Computed values

LDA predicts that cubic Nb3Co (#223) has a DOS within ~0.2 eV of E_F of 0.930 states/eV per atom.
PBEsol+SOC gives tetragonal MoPdNi2Ge2 (#99) a DOS within ~0.2 eV of E_F of 0.846 states/eV per atom.
LDA gives tetragonal ScHfZr2N (#123) a DOS within ~0.2 eV of E_F of 0.963 states/eV per atom.
HSE gives tetragonal ScAl2Si (#139) a DOS within ~0.2 eV of E_F of 0.234 states/eV per atom, a ⟨v_F⟩ of 9.252 10⁵ m/s, an isotropic shear modulus μ (Hill approximation) of 75.26 GPa, a VRH Young's modulus of 179.0 GPa, an elastic stiffness coefficient c11 of 176.2 GPa and an elastic stiffness coefficient c12 of 107.1 GPa.
BEEF-vdW gives orthorhombic HfZr2VN4 (#47) (constrained to the HfZr2TiN4 lattice) a DOS within ~0.2 eV of E_F of 0.514 states/eV per atom and a maximum site-projected spin moment of 0.000 μ_B.
r²SCAN gives orthorhombic Ba2Zn4Al2SiGe (#38) a DOS within ~0.2 eV of E_F of 0.349 states/eV per atom.
vdW-DF-cx gives tetragonal CaCu2In (#123) a DOS within ~0.2 eV of E_F of 0.407 states/eV per atom, a ⟨v_F⟩ of 7.388 10⁵ m/s, an isotropic shear modulus μ (Hill approximation) of 29.90 GPa, a VRH Young's modulus of 77.83 GPa, an elastic stiffness coefficient c11 of 109.3 GPa and an elastic stiffness coefficient c12 of 39.68 GPa.
r²SCAN gives orthorhombic SrCaPt2Mg (#44) (constrained to the SrCaPt2Ga lattice) a DOS within ~0.2 eV of E_F of 0.395 states/eV per atom.
HSE predicts that trigonal RhNiCu (#156) has a DOS within ~0.2 eV of E_F of 0.380 states/eV per atom, a DOS spin polarization near E_F of -25.14 % and a maximum site-projected spin moment of 1.216 μ_B.
rev-vdW-DF2 gives tetragonal SrRh2B2N (#139) (P = 5 GPa) a DOS within ~0.2 eV of E_F of 0.252 states/eV per atom.
GGA-PBEsol gives Ba4Pt (Pm-3m) a DOS within ~0.2 eV of E_F of 0.763 states/eV per atom, an isotropic shear modulus μ (Hill approximation) of 11.17 GPa, a VRH Young's modulus of 28.19 GPa, an elastic stiffness coefficient c11 of 37.60 GPa, an elastic stiffness coefficient c12 of 10.78 GPa and an elastic stiffness coefficient c44 of 9.89 GPa.
r²SCAN gives trigonal Cu3PtNi2 (#156) a DOS within ~0.2 eV of E_F of 0.630 states/eV per atom, a DOS spin polarization near E_F of -51.17 % and a maximum site-projected spin moment of 0.791 μ_B.
r²SCAN predicts that orthorhombic SrRhNi (#74) has a DOS within ~0.2 eV of E_F of 0.753 states/eV per atom, a Drude plasma energy ħω_p averaged over directions of 3.803 eV and a direction-averaged ρλ of 13.80 10⁻¹⁶ Ω m².
r²SCAN gives Si2GeSn (Cm) a DOS within ~0.2 eV of E_F of 0.325 states/eV per atom, a ⟨v_F⟩ of 9.164 10⁵ m/s, a Drude plasma energy ħω_p averaged over directions of 6.882 eV and a direction-averaged ρλ of 11.52 10⁻¹⁶ Ω m².
LDA gives tetragonal PtCuZn (#107) a DOS within ~0.2 eV of E_F of 0.245 states/eV per atom and a ⟨v_F⟩ of 8.923 10⁵ m/s.
r²SCAN gives WPt3In2 (P4/mmm) a DOS within ~0.2 eV of E_F of 0.545 states/eV per atom.
WC predicts that cubic gold (#225) has a DOS within ~0.2 eV of E_F of 0.278 states/eV per atom, a ⟨v_F⟩ of 13.76 10⁵ m/s, a Drude plasma energy ħω_p averaged over directions of 9.011 eV and a direction-averaged ρλ of 8.440 10⁻¹⁶ Ω m². Measurements on it find a plasma energy of 8.9 eV (Drude fit with constant interband permittivity).
optB88-vdW gives tetragonal HfTiMoZn (#99) a DOS within ~0.2 eV of E_F of 0.926 states/eV per atom and a ⟨v_F⟩ of 3.308 10⁵ m/s.
HSE predicts that hexagonal manganese germanium nitride (#194) (constrained to the CoGeN2 lattice) has a DOS within ~0.2 eV of E_F of 0.110 states/eV per atom, a DOS spin polarization near E_F of 69.03 % and a maximum site-projected spin moment of 2.810 μ_B. As measured, unstrained MnGeN2 (phase not stated) has an ordered moment of 4.8 μB (for Mn, 4.2 K).
OFR2 predicts that rhombohedral Sc2GeSe (#166) (+3.38% shear deformation between [0001] and [1-100]) has a DOS within ~0.2 eV of E_F of 0.182 states/eV per atom, a ⟨v_F⟩ of 5.414 10⁵ m/s, a ΔE vs. the undeformed cell of 4.780 meV per atom and a shear component of the stress tensor of 2.328 GPa.
GGA-PBEsol gives YRu2P2 (I4/mmm) (+2.25% shear strain between [100] and [001]) a DOS within ~0.2 eV of E_F of 0.382 states/eV per atom, a ΔE vs. the undeformed cell of 2.228 meV per atom and a shear component of the stress tensor of 2.086 GPa.
r²SCAN gives rhombohedral Y2Rh3Si (#166) a DOS within ~0.2 eV of E_F of 0.481 states/eV per atom, a Drude plasma energy ħω_p averaged over directions of 4.444 eV, an intraband plasma energy for polarisation parallel to the basal plane of 3.570 eV, a Drude plasma energy ħω_p along the c axis of 5.811 eV, a direction-averaged ρλ of 13.36 10⁻¹⁶ Ω m² and a product of resistivity and electron mean free path in the ab plane of 19.36 10⁻¹⁶ Ω m².
AM05 gives hexagonal Sc3Al4Ge2 (#189) (constrained to the Y3Al4Ge2 lattice) a DOS within ~0.2 eV of E_F of 0.585 states/eV per atom.
LDA gives ZrTiZn (I4mm) a DOS within ~0.2 eV of E_F of 1.159 states/eV per atom and a ⟨v_F⟩ of 2.808 10⁵ m/s.
GGA-PBEsol gives orthorhombic Sr2Pt2In (#71) a DOS within ~0.2 eV of E_F of 0.550 states/eV per atom, a Drude plasma energy ħω_p averaged over directions of 4.078 eV and a direction-averaged ρλ of 17.72 10⁻¹⁶ Ω m².
LDA predicts that Y3IrCu2Al3 (P-62m) has a DOS within ~0.2 eV of E_F of 0.846 states/eV per atom.
r2SCAN+D3(BJ) predicts that SrGaN (P4/nmm) has a DOS within ~0.2 eV of E_F of 0.166 states/eV per atom.
GGA-PBEsol gives orthorhombic TaWAl (#42) a DOS within ~0.2 eV of E_F of 0.453 states/eV per atom, an isotropic shear modulus μ (Hill approximation) of 100.3 GPa, a VRH Young's modulus of 258.2 GPa, a ν_VRH of 0.287, a longitudinal wave speed c_L in a polycrystal of 5.009 km s⁻¹ and a S-wave velocity of the polycrystalline material of 2.739 km s⁻¹.
LDA gives trigonal VSeTe (#156) a DOS within ~0.2 eV of E_F of 0.834 states/eV per atom, a ⟨v_F⟩ of 1.701 10⁵ m/s, a DOS spin polarization near E_F of 50.64 % and a maximum site-projected spin moment of 1.101 μ_B.
rev-vdW-DF2 gives Ti2Al (I4/mcm) a DOS within ~0.2 eV of E_F of 1.230 states/eV per atom.
GGA-PBEsol predicts that rhombohedral Mg3Zr2 (#166) has a DOS within ~0.2 eV of E_F of 0.809 states/eV per atom.
HSE gives HfTi2In (P4/mmm) a DOS within ~0.2 eV of E_F of 0.647 states/eV per atom.